4H-SiC, C_Si-Hᵢ pair, on the hexagonal site of Si, net spin 0 μB at charge +1 and 1 μB at charge 0, in a metastable form at charge +1 | HSE06 + one-dimensional multiphonon theory (remark: other routes probably dominate; such values missed their lab check badly, and real capture can be far faster) | electron-capture cross section of the +1 charge state at 300 K, direct multiphonon process 8e-21 cm² | electron-capture cross section of the +1 charge state at 150 K, direct multiphonon process 1.1e-20 cm² | electron-capture cross section of the +1 charge state at 450 K, direct multiphonon process 1.1e-20 cm² | electron trapping coefficient at 300 K via direct multiphonon emission, trap charge state +1 prior to capture 1.6e-13 cm³/s | local Arrhenius activation energy of the electron-capture cross-section σn at about 300 K, trap charge +1 before capture 0.01 eV | hole capture cross-section σp at 300 K via direct multiphonon emission, defect charge q = 0 before capture 6.4e-21 cm²
InGaZnO₄ (P2/m, monoclinic), Ir_Ga defect, with its cations ordered, net spin 0 μB at charge +2 and 1 μB at charge +1 | r²SCAN + one-dimensional multiphonon theory with HSE06 coupling (remark: a lower electronic state was found; from an extrapolated curve; other routes probably dominate; depends on where the coupling is taken; such values missed their lab check badly, and real capture can be far faster) | electron-capture cross section of the +2 charge state at 300 K, direct multiphonon process 3.5e-16 cm²
m-HfO₂, Coᵢ defect, net spin 1 μB at charge 0 and 0 μB at charge -1 | DD-r²SCAN + one-dimensional multiphonon theory with HSE06 coupling (remark: such values missed their lab check badly, and real capture can be far faster) | electron-capture cross section of the 0 charge state at 300 K, direct multiphonon process 1.2e-15 cm²
wurtzite GaN (P63mc), Mn on Ga's site, net spin 2 μB at charge +2 and 3 μB at charge +1 | HISS + one-dimensional multiphonon theory with HSE06 coupling (remark: such values missed their lab check badly, and real capture can be far faster) | hole capture cross-section σp at 300 K via direct multiphonon emission, defect charge q = +1 before capture 6.8e-17 cm²
β-Si3N4 (P63/m), interstitial C, net spin 1 μB at charge -1 and 0 μB at charge -2, in a metastable form at charge -2 | r²SCAN + one-dimensional multiphonon theory with HSE06 coupling (remark: one vibration describes it poorly; other routes probably dominate; such values missed their lab check badly, and real capture can be far faster) | electron-capture cross section of the -1 charge state at 300 K, direct multiphonon process 3.2e-24 cm²
alpha-quartz SiO₂, Os_Si defect, net spin 1 μB at charge +1 and 0 μB at charge 0 | HSE06 + one-dimensional multiphonon theory (remark: the spin is unsure; from an extrapolated curve; such values missed their lab check badly, and real capture can be far faster) | hole capture cross-section σp at 300 K via direct multiphonon emission, defect charge q = 0 before capture 4.3e-23 cm² | hole capture cross-section σp at 150 K via direct multiphonon emission, defect charge q = 0 before capture 1.3e-23 cm² | hole capture cross-section σp at 450 K via direct multiphonon emission, defect charge q = 0 before capture 1.9e-22 cm² | Cp (300 K, direct multiphonon capture, defect charge q = 0 before capture) 2.5e-16 cm³/s | apparent activation energy Eσ for hole capture at charge 0, from the cross-section near 300 K 0.07 eV
c-Si, Au_Si-Fᵢ pair, net spin 1 μB at charge +1 and 2 μB at charge 0 | HISS + one-dimensional multiphonon theory with HSE06 coupling (remark: it has rearranged away from the named sites; the spin is unsure; from an extrapolated curve; other routes probably dominate; such values missed their lab check badly, and real capture can be far faster) | hole capture cross-section σp at 300 K via direct multiphonon emission, defect charge q = 0 before capture 6.8e-18 cm²
beta-Ga2O3 (C2/m), Tc on Ga's site, on the Ga site with 6 O neighbours at a mean 2.00 Å, net spin 3 μB at charge +1 and 2 μB at charge 0 | DD-r²SCAN + one-dimensional multiphonon theory with HSE06 coupling (remark: other routes probably dominate; such values missed their lab check badly, and real capture can be far faster) | electron-capture cross section of the +1 charge state at 300 K, direct multiphonon process 7.6e-16 cm²